The (110) facet of AgAlO2 (I-42d, tetragonal) (5.2 Å thick film) was studied in TASK, where its ionization energy equals 5.51 eV.

Within r²SCAN, the (010) facet of CKNSe (Pbcm, orthorhombic) (10.0 Å thick film) is found to have an ionization energy of 5.83 eV.

Within DFT-LDA, an ultrathin sheet of ordered SnS1.6Se0.4 (C2/m, monoclinic) (1L) is found to have an ionization energy of 6.42 eV.

The (100) surface of stishovite (SiO2) (P42/mnm) (10.5 Å film) was studied in GGA-PBEsol, where its ionization energy equals 8.59 eV. Experiment gives SiO2 (amorphous) an ionisation energy of 9.4 eV.

An ultrathin sheet of PtSSe was studied in r2SCAN+SOC (remark: doubtful), where its ionization energy equals 6.50 eV.

Phosphorus incorporated on the arsenic sublattice (P_As) (site 2 of 2) in a sheet of As2S2Se (substituted fraction x = 1/8) was studied in r²SCAN (remark: doubtful), where its ionization energy equals 5.82 eV.

A neutral vacant selenium site (Va_Se) (next to 3 In) in a sheet of InSe2 (24-atom simulation cell) was studied in MS0 (remark: doubtful), where its ionization energy equals 6.12 eV.

Within HISS, the (001) facet of alpha-C3Mg2 (9.3 Å thick film) is found to have an ionization energy of 4.16 eV.

Within optPBE-vdW, the (11-20) surface of KBrF6 (R-3m) (3.8 Å film) is found to have an ionization energy of 8.37 eV.

The (100) facet of Ba4BiOSb (I4mm, tetragonal) (5.2 Å thick film) was studied in r2SCAN+D4, where its ionization energy equals 2.25 eV.

The (010) facet of Cs2PdTe2 (Immm, orthorhombic) (16.4 Å thick film) was studied in mTASK, where its ionization energy equals 3.61 eV.

Within HSE, the (010) facet of ordered Mg0.2Hg0.8Se0.2Te0.8 (Imm2, orthorhombic) (6.8 Å thick film) is found to have an ionization energy of 5.28 eV.